Calculated properties

Calculations on Fe2CoNiB4 [Pmm2] (periodic 1/1 multilayer) with PW91 (remark: doubtful: it includes the strain energy of another functional's geometry) yield a formation energy of -0.32 eV per atom.
Calculations on BaNi2AsP [Cmme] (periodic 2/2 multilayer) with GGA-PBE yield a formation energy of -0.73 eV per atom.